Computed values

Task: estimate the r²SCAN-D4//PBE0-D3(BJ) result for the gas-phase reaction Zn(NCO)2 → Zn(NCO) + NCO (remark: not checked against measurements).
Answer: bond strength as the dissociation enthalpy at T = 298 K 412.3 kJ mol⁻¹

Task: estimate the ωB97M-V//PBE0-D3(BJ) in PySCF result for the gas-phase reaction WOCl4(AsH3) → WOCl4 + AsH3 (remark: this method missed its lab check).
Answer: bond strength as the dissociation enthalpy at T = 298 K 34.8 kJ mol⁻¹

Task: estimate the PBE0-D3(BJ) result for the gas-phase reaction Ti(NMe2)4(OH2) → Ti(NMe2)4 + H2O (remark: not checked against measurements; a ligand is only loosely held).
Answer: bond strength as the dissociation enthalpy at T = 298 K 21.2 kJ mol⁻¹ and ΔS_rxn at 298 K and 1 bar 123 J/(mol K)

Q: What does PBE0-D3(BJ) give for the gas-phase reaction In(SiMe3)Cl2 → InCl2 + SiMe3 (remark: not checked against measurements)?
A: The bond strength as the dissociation enthalpy at T = 298 K is 264.9 kJ mol⁻¹ and the ΔS_rxn at 298 K and 1 bar is 157 J/(mol K).

Task: estimate the r²SCAN-D4//PBE0-D3(BJ) result for the gas-phase reaction Cr(CO)5(PF3) → Cr(CO)5 + PF3 (remark: this method missed its lab check).
Answer: bond strength as the dissociation enthalpy at T = 298 K 172.5 kJ mol⁻¹

Task: estimate the ωB97M-V//PBE0-D3(BJ) result for the gas-phase reaction AlMe2(dmp) → AlMe2 + dmp (dmp: 3-dimethylaminopropyl) (remark: not checked against measurements).
Answer: bond strength as the dissociation enthalpy at T = 298 K 441.5 kJ mol⁻¹, free energy change ΔG for the reaction at 298 K, 1 bar 375 kJ mol⁻¹, free energy change ΔG for the reaction at 500 K, 1 bar 330 kJ mol⁻¹ and free energy change ΔG for the reaction at 700 K, 1 bar 287 kJ mol⁻¹

Q: What does r²SCAN-D4//PBE0-D3(BJ) give for the gas-phase reaction Si(NMe2)3(OMe) → Si(NMe2)2(OMe) + NMe2 (remark: not checked against measurements)?
A: The bond strength as the dissociation enthalpy at T = 298 K is 379.7 kJ mol⁻¹.

Q: What does r²SCAN-D4//PBE0-D3(BJ) give for the gas-phase reaction MnCp(vtms)(CO)2 → MnCp(CO)2 + SiMe3(vinyl) (vtms: vinyltrimethylsilane) (remark: this method missed its lab check; a ground state's spin is unsure)?
A: The bond strength as the dissociation enthalpy at T = 298 K is 147.2 kJ mol⁻¹.

Task: estimate the ωB97M-V//PBE0-D3(BJ) result for the gas-phase reaction WF2(OH)4 → WF(OH)4 + F.
Answer: bond strength as the dissociation enthalpy at T = 298 K 439.7 kJ mol⁻¹, free energy change ΔG for the reaction at 298 K, 1 bar 401 kJ mol⁻¹, free energy change ΔG for the reaction at 500 K, 1 bar 375 kJ mol⁻¹ and free energy change ΔG for the reaction at 700 K, 1 bar 350 kJ mol⁻¹

Task: estimate the r²SCAN-D4//PBE0-D3(BJ) result for the gas-phase reaction Ga(SiH3)Cl2 → Ga(SiH3)Cl + Cl (remark: not checked against measurements).
Answer: bond strength as the dissociation enthalpy at T = 298 K 412.6 kJ mol⁻¹

Task: estimate the ωB97M(2)//PBE0-D3(BJ) result for the gas-phase reaction Ga(dmp)3 → Ga(dmp)2 + dmp (dmp: 3-dimethylaminopropyl) (remark: not checked against measurements).
Answer: bond strength as the dissociation enthalpy at T = 298 K 317.7 kJ mol⁻¹

Q: What does ωB97M-V//PBE0-D3(BJ) give for the gas-phase reaction GeHEt3 → GeEt3 + H?
A: The bond strength as the dissociation enthalpy at T = 298 K is 355.5 kJ mol⁻¹, the free energy change ΔG for the reaction at 298 K, 1 bar is 320 kJ mol⁻¹, the free energy change ΔG for the reaction at 500 K, 1 bar is 295 kJ mol⁻¹ and the free energy change ΔG for the reaction at 700 K, 1 bar is 270 kJ mol⁻¹.

Q: What does PBE0-D3(BJ) give for the gas-phase reaction IrCp(CO)(OH2) → IrCp(CO) + H2O (remark: not checked against measurements; a ground state's spin is unsure)?
A: The bond strength as the dissociation enthalpy at T = 298 K is 75.4 kJ mol⁻¹ and the ΔS_rxn at 298 K and 1 bar is 153 J/(mol K).

Task: estimate the ωB97M-V//PBE0-D3(BJ) result for the gas-phase reaction Y(acac)3 → Y(acac)2 + acac (acac: acetylacetonato) (remark: not checked against measurements; the functionals disagree widely).
Answer: bond strength as the dissociation enthalpy at T = 298 K 543.5 kJ mol⁻¹, free energy change ΔG for the reaction at 298 K, 1 bar 485 kJ mol⁻¹, free energy change ΔG for the reaction at 500 K, 1 bar 441 kJ mol⁻¹ and free energy change ΔG for the reaction at 700 K, 1 bar 397 kJ mol⁻¹

Q: What does ωB97M(2)//PBE0-D3(BJ) give for the gas-phase reaction Zn(vinyl)2 → Zn(vinyl) + vinyl (remark: not checked against measurements)?
A: The bond strength as the dissociation enthalpy at T = 298 K is 349.9 kJ mol⁻¹.

Task: estimate the ωB97M-V//PBE0-D3(BJ) result for the gas-phase reaction In(hfac)3 → In(hfac)2 + hfac (hfac: hexafluoroacetylacetonato) (remark: not checked against measurements).
Answer: bond strength as the dissociation enthalpy at T = 298 K 388.9 kJ mol⁻¹, free energy change ΔG for the reaction at 298 K, 1 bar 319 kJ mol⁻¹, free energy change ΔG for the reaction at 500 K, 1 bar 269 kJ mol⁻¹ and free energy change ΔG for the reaction at 700 K, 1 bar 220 kJ mol⁻¹

Q: What does PBE0-D3(BJ) give for the gas-phase reaction BCl2(OMe) → BCl2 + OMe (remark: not checked against measurements)?
A: The bond strength as the dissociation enthalpy at T = 298 K is 541.2 kJ mol⁻¹ and the ΔS_rxn at 298 K and 1 bar is 170 J/(mol K).

Task: estimate the ωB97M-V//PBE0-D3(BJ) result for the gas-phase reaction SiF4 → SiF3 + F.
Answer: bond strength as the dissociation enthalpy at T = 298 K 681.2 kJ mol⁻¹, free energy change ΔG for the reaction at 298 K, 1 bar 634 kJ mol⁻¹, free energy change ΔG for the reaction at 500 K, 1 bar 602 kJ mol⁻¹ and free energy change ΔG for the reaction at 700 K, 1 bar 570 kJ mol⁻¹

Task: estimate the ωB97M(2)//PBE0-D3(BJ) result for the gas-phase reaction LaCl2(SMe) → LaCl2 + SMe (remark: not checked against measurements).
Answer: bond strength as the dissociation enthalpy at T = 298 K 362.3 kJ mol⁻¹

Q: What does PBE0-D3(BJ) give for the gas-phase reaction Te(NEtMe)2 → Te(NEtMe) + NEtMe (remark: not checked against measurements)?
A: The bond strength as the dissociation enthalpy at T = 298 K is 162.8 kJ mol⁻¹ and the ΔS_rxn at 298 K and 1 bar is 212 J/(mol K).

Task: estimate the ωB97M-V//PBE0-D3(BJ) in PySCF result for the gas-phase reaction AuMe3(py) → AuMe3 + pyridine (py: pyridine) (remark: this method missed its lab check).
Answer: bond strength as the dissociation enthalpy at T = 298 K 120.3 kJ mol⁻¹

Q: What does PBE0-D3(BJ) give for the gas-phase reaction Zr(nPr)4 → Zr(nPr)3 + nPr (remark: not checked against measurements)?
A: The bond strength as the dissociation enthalpy at T = 298 K is 283.0 kJ mol⁻¹ and the ΔS_rxn at 298 K and 1 bar is 195 J/(mol K).

Q: What does ωB97M-V//PBE0-D3(BJ) give for the gas-phase reaction WO2F2 → WOF2 + O (remark: not checked against measurements)?
A: The bond strength as the dissociation enthalpy at T = 298 K is 661.2 kJ mol⁻¹, the free energy change ΔG for the reaction at 298 K, 1 bar is 617 kJ mol⁻¹, the free energy change ΔG for the reaction at 500 K, 1 bar is 586 kJ mol⁻¹ and the free energy change ΔG for the reaction at 700 K, 1 bar is 556 kJ mol⁻¹.

Q: What does ωB97M(2)//PBE0-D3(BJ) give for the gas-phase reaction Si(CH2tBu)(OMe)3 → Si(OMe)3 + CH2tBu?
A: The bond strength as the dissociation enthalpy at T = 298 K is 399.0 kJ mol⁻¹.

Task: estimate the PBE0-D3(BJ) result for the gas-phase reaction AlBr3(NMe3) → AlBr3 + NMe3 (remark: this method missed its lab check).
Answer: bond strength as the dissociation enthalpy at T = 298 K 175.5 kJ mol⁻¹ and ΔS_rxn at 298 K and 1 bar 177 J/(mol K)

Q: What does ωB97M-V//PBE0-D3(BJ) give for the gas-phase reaction Ti(CH2SiMe3)(NMe2)3 → Ti(NMe2)3 + CH2SiMe3 (remark: unsure, as CCSD(T) disagrees)?
A: The bond strength as the dissociation enthalpy at T = 298 K is 273.9 kJ mol⁻¹, the free energy change ΔG for the reaction at 298 K, 1 bar is 211 kJ mol⁻¹, the free energy change ΔG for the reaction at 500 K, 1 bar is 167 kJ mol⁻¹ and the free energy change ΔG for the reaction at 700 K, 1 bar is 124 kJ mol⁻¹.

Task: estimate the PBE0-D3(BJ) result for the gas-phase reaction SnMe3(OtBu) → SnMe3 + OtBu (remark: not checked against measurements).
Answer: bond strength as the dissociation enthalpy at T = 298 K 330.3 kJ mol⁻¹ and ΔS_rxn at 298 K and 1 bar 180 J/(mol K)

Task: estimate the r²SCAN-D4//PBE0-D3(BJ) result for the gas-phase reaction BMe2(nPr) → BMe2 + nPr (remark: not checked against measurements).
Answer: bond strength as the dissociation enthalpy at T = 298 K 383.8 kJ mol⁻¹

Q: What does PBE0-D3(BJ) give for the gas-phase reaction Mo(NtBu)2F2 → Mo(NtBu)2F + F?
A: The bond strength as the dissociation enthalpy at T = 298 K is 520.6 kJ mol⁻¹ and the ΔS_rxn at 298 K and 1 bar is 156 J/(mol K).

Q: What does ωB97M-V//PBE0-D3(BJ) give for the gas-phase reaction Ti(NMe2)3(OMe) → Ti(NMe2)3 + OMe (remark: not checked against measurements; unsure, as CCSD(T) disagrees)?
A: The bond strength as the dissociation enthalpy at T = 298 K is 418.2 kJ mol⁻¹, the free energy change ΔG for the reaction at 298 K, 1 bar is 374 kJ mol⁻¹, the free energy change ΔG for the reaction at 500 K, 1 bar is 341 kJ mol⁻¹ and the free energy change ΔG for the reaction at 700 K, 1 bar is 308 kJ mol⁻¹.

Q: What does r²SCAN-D4//PBE0-D3(BJ) give for the gas-phase reaction MoCl2(OH)3 → MoCl2(OH)2 + OH (remark: not checked against measurements)?
A: The bond strength as the dissociation enthalpy at T = 298 K is 310.9 kJ mol⁻¹.

Task: estimate the PBE0-D3(BJ) result for the gas-phase reaction MoCp(CO)2(NO) → MoCp(CO)2 + NO (remark: not checked against measurements; a ground state's spin is unsure).
Answer: bond strength as the dissociation enthalpy at T = 298 K 337.2 kJ mol⁻¹ and ΔS_rxn at 298 K and 1 bar 173 J/(mol K)